With optB88-vdW, we obtain for a neutral Pt interstitial in PtSeTe (P3m1) (45-atom simulation cell, with respect to the elemental phases) (remark: doubtful: it includes the strain energy of another functional's geometry) a formation energy of 1.73 eV. Calculations on the (11-20) surface of CaCuAs (P-6m2) (8.1 Å film) with GGA-PBEsol yield a density of states within about 0.2 eV of the Fermi level of 0.155 states/eV per atom. With r²SCAN, we obtain for a neutral H interstitial in Al5AsSb4 (I-4) (40-atom cell, from the pure elements) a formation energy of 1.77 eV. With vdW-DF3-opt1, we obtain for a (100) slab of SrMg6La5 (Immm) (8.3 Å thick) a work function of 3.27 eV. Calculations on a neutral Bi vacancy in YAuBi2 (P4/mmm) (32-atom cell) with GGA-PBEsol yield a density of states within about 0.4 eV of the Fermi level of 0.467 states/eV per atom. With OFR2, we obtain for a (100) slab of Pd5Se (C2/m) (15.4 Å thick) a work function of 4.97 eV. With HSE, we obtain for NaMg2InSe4 (I-42m) a formation energy of -1.17 eV/atom. With vdW-DF3-opt2, we obtain for ordered PbS0.75Se0.25 (P-1) a calculated widest gap near the Fermi level of 0.375 eV and a calculated gap between filled and empty levels of 0.375 eV. With r²SCAN, we obtain for Sr3Pt7Au2 (C2/m) a density of states within about 0.4 eV of the Fermi level of 0.490 states/eV per atom. Calculations on a (11-20) slab of lead(II) selenide (P63/mmc) (4.2 Å thick) with PET-OMAD-S (machine-learned potential) yield a surface energy of 0.28 J/m2. Calculations on Ca2PtPdSn4 (Amm2) with MS-PBEl yield a density of states within about 0.4 eV of the Fermi level of 0.332 states/eV per atom. With GGA-PBEsol, we obtain for a (100) film of FeGe2 (about 9 Å thick, with Sn for the outermost Ge) a net magnetic moment of 0.43 μB/atom. With SevenNet-0 (machine-learned potential), we obtain for Sc6Ru5Ag (Immm) a volume of 17.2 Å³/atom. With r2SCAN+SOC, we obtain for Au8CuSn2 (C2/m) (remark: doubtful: it includes the strain energy of another functional's geometry) a formation energy of -0.02 eV/atom. Calculations on Zr2Fe2In (P4/mbm) with HSE12s yield a density of states within about 0.4 eV of the Fermi level of 0.417 states/eV per atom, a spin polarisation near the Fermi level of 1.17 % and a largest spin moment on one atom of 3.376 μB. With rVV10, we obtain for N substituting for S in ZrSn2S6 (P-31m) (1 in 18) a calculated widest gap near the Fermi level of 0.319 eV and a calculated gap between filled and empty levels of 0.000 eV. With HSE, we obtain for Au substituting for Pd (next to 8 Pd and 4 Ti) in ScTiPd6 (P4/mmm) (1 in 24) (remark: doubtful) a density of states within about 0.4 eV of the Fermi level of 0.230 states/eV per atom. Calculations on Li2CaAg2As2 (R-3m) with SCAN+rVV10 (remark: doubtful: it includes the strain energy of another functional's geometry) yield a formation energy of -0.70 eV/atom. With MACE-MPA-0 (machine-learned potential), we obtain for a Lu-on-In substitution in InGaO3 II (1/6 substitution) a substitution energy of -5.23 eV. Calculations on CdSnAsP (I212121) with rev-vdW-DF2 yield a formation energy of -0.06 eV/atom. Calculations on an Ag-on-Ni substitution in MnPdNiAu (I-4m2) (1/8 substitution) with GGA-PBEsol yield a lattice constant a of 3.855 Å, a lattice constant c of 7.533 Å, a mean distance from the doped site to its 12 nearest neighbours of 2.762 Å and a change in volume per atom of 1.569 %. With HSE, we obtain for VWMoPd (I4mm) a volume of 14.8 Å³/atom. Calculations on ordered Cd0.8Zn0.2Se (R3m) with LDA (remark: doubtful: the gap is so narrow that the bands may be inverted) yield a mean electron effective mass of 0.03 m_e. With MACE-MPA-0 (machine-learned potential), we obtain for BaSrZn2SiSn (P3m1) a lowest optical phonon at the zone centre (negative if imaginary) of 56.52 cm⁻¹.